DFT results

pristine Cu(111), reaction Ru(EtCp)2 → C14H17Ru* + H* (by C-H scission; Ru(EtCp)2 = bis(ethylcyclopentadienyl)ruthenium) at a full inhibitor layer of 1-hexene (bound by BuCHCH2 → C6H11* + ½ H2; 2.7 per nm²), less one molecule per cell,, 1.48 nm² cell by r²SCAN+rVV10 (remark: an unconfirmed saddle) => Bader charge of the reacting C atom at the transition state -0.29 e, Bader charge of the reacting H atom at the transition state -0.06 e
amorphous SiO2 with 4.1 OH/nm², reaction O-H* + HfCl4 → O-HfCl3* + HCl at a full inhibitor layer of (dimethylamino)dimethyl(3,3,3-trifluoropropyl)silane (bound by SiMe2(C2H4CF3)(NMe2) + H* → SiC5H10F3* + C2H7N; 2.1 per nm²), less one molecule per cell,, 1.45 nm² cell, gas at 10 Pa by transition-state theory on rev-vdW-DF2//r²SCAN+rVV10 (remark: not checked against measurements; one patch of a glass that a learned potential made; the slab has a lower form; with estimated vibrations) => log10 of the net rate per site in s⁻¹, ignoring competing reactions (150 °C) 1.9, log10 of the net rate per site in s⁻¹, ignoring competing reactions (250 °C) 1.4, log10 of the net rate per site in s⁻¹, ignoring competing reactions (350 °C) 1.0
bare W(110), dichlorobis(cyclopentadienyl)hafnium adsorbed on a full inhibitor layer of butanethiol (bound by BuSH → C4H9S* + ½ H2; 6.1 per nm²), 1.48 nm² cell by transition-state theory on optB88-vdW//r²SCAN+rVV10 (remark: not checked against measurements; with estimated vibrations) => log10 of the rate constant of molecular desorption in s⁻¹ (150 °C) 12.8
TiN (100), bare, reaction C8H10N* + H2 → PhNMe2 + H* at a full inhibitor layer of N,N-dimethylaniline (bound by PhNMe2 → C8H10N* + ½ H2; 2.2 per nm²), 1.78 nm² cell, gas at 10 Pa by transition-state theory on r²SCAN+rVV10 (remark: this method missed its lab check on layers' densities and losses) => log10 of the rate constant of desorption of the gaseous product in s⁻¹ (250 °C) 5.2, log10 of the reaction probability per collision (250 °C) -9.3